First-principles data

## SiC: 4H-SiC with 1 C and 1 N added, and 2 Si removed, structure 91e0d0
Our DFT code (PBEsol) results
energy relative to the starting structure: -0.65 eV

## KTlZn2F6 in Fm-3m
DFT-r2SCAN results
mass density: 5.94 g/cm³
energy above the convex hull of competing phases: 1 meV/atom
cohesive energy (E_coh): 3.71 eV atom⁻¹

## LiYS2 in R-3m
r²SCAN+rVV10 results
magnetization M: 0.00 Bohr magnetons per atom

## (10-10)-oriented Tm3Ni2In4 surface in P-6
RPBE results
energy of hydrogen adsorption with the revised Perdew–Burke–Ernzerhof (RPBE) functional: -0.58 eV

## Rh4As3Te2 in R3m
DFT-r2SCAN results
mean atomic volume: 19.7 Å³ per atom

## scheelite-type erbium vanadate, molybdenum substituting for vanadium (Mo_{V})
the study of a defect in HSE06 (on r²SCAN's structures) results
remark: 4f levels left out
HSE06 ionization energy of the deepest defect level, measured from the nearer band edge: 0.86 eV
EC − ED of the dopant (HSE06): 0.86 eV

## Ba2ScGaO5 in Imma, ion: Ni2+, site: Sc
NEVPT2 results
d–d excitation energy to the ³T_2(F) state of nickel(II): 0.81 eV
E(³T_1(F)) of Ni²⁺: 1.46 eV
E(³T_1(P)) of Ni²⁺: 3.16 eV

## HfO2: monoclinic HfO2 with 2 Al and 2 H added, and 2 Hf and 1 O removed, in charge state +2, structure b5475f
Our DFT code (PBEsol) results
energy relative to the starting structure: -0.19 eV

## Rh2AlSi in P4/mmm
DFT-r2SCAN results
mass density: 8.27 g/cm³
energy above the convex hull of competing phases: 125 meV/atom
cohesive energy (E_coh): 5.67 eV atom⁻¹
density of states at the Fermi level: 0.31 per eV per atom

## (10-10)-oriented Ag5Au3Sn4O12 surface in P-62m
DFT-r2SCAN results
surface formation energy: 0.93 J m⁻²

## (20-21)-oriented La3CuGeSe7 surface in P63
DFT-r2SCAN results
surface formation energy: 0.65 J m⁻²

## YCo6P4 in P-6m2, spin polarisation off
DFT-r2SCAN results
ΔEf: -0.67 eV atom⁻¹

## barium defect in Al16Ga20N36
HSE06 with charge correction, and PBE+U band edges corrected to HSE06 results
energy level above the valence-band maximum (VBM): 1.547 eV

## HfPd2 in I4/mmm, (101) surface
DFT-r2SCAN results
WF: 4.38 eV

## rhombohedral yttrium oxide chloride
G₀W₀@r²SCAN results
calculated QP gap at the G0W0 level: 6.72 eV

## LiCrGeO4 in Pmc21, element: Li, temperature: 400, vacancies: 2
PET-OMat, by classical dynamics results
remark: an upper limit
log10 of the Li tracer diffusion coefficient (or its upper bound) at 400 K with 2% Li vacancies, from MD with a universal interatomic potential: -5.86 cm²/s
base-10 logarithm of the lithium ion conductivity (or its upper limit) at 400 K with 2% vacancies on the lithium sublattice from molecular dynamics using a universal machine-learning potential: -1.05 S/cm

## Nb3Rh2Bi2 in I4/mmm
r²SCAN+rVV10 results
mass density: 10.39 g/cm³
cohesive energy (E_coh): 5.41 eV atom⁻¹
density of states at the Fermi level: 0.631 per eV per atom

## LiI·H2O in Cmcm
DFT-r2SCAN results
magnetization M: 0.00 Bohr magnetons per atom

## (100)-oriented HgTh(AsO4)2 surface in I-4
r²SCAN+rVV10 results
depth of the valence band maximum below the vacuum level in semilocal DFT: 7.61 eV
EA (semi-local DFT): 4.87 eV

## Be3Te2I2 in I-42d
r²SCAN+rVV10 results
mass density: 4.92 g/cm³
energy above the convex hull of competing phases: 12 meV/atom
cohesive energy (E_coh): 3.33 eV atom⁻¹

## Ba2ZnBi2 in Ibam
r²SCAN+rVV10 results
formation energy E_f of the most favorable swap defect between two different elements: 3.43 eV

## crystal of GaAs with zinc doping of 10^18.5 per cm³, thermally annealed at 500 °C following 700 °C growth at anion share 0.2 under hydrogen at 10^−2 bar
VASP (PBEsol) results
log10 p (cm^-3): 18.50
acceptor ionization energy EA: 0.0212 eV
supersaturation of the dopant: -0.616 eV

## Si: silicon with 1 B added and 2 Si removed, structure 695d42
Our DFT code (PBEsol) results
energy relative to the starting structure: -2.87 eV

## PrNiSb in P63/mmc, (0001) surface, no spin
DFT-r2SCAN results
WF: 1.77 eV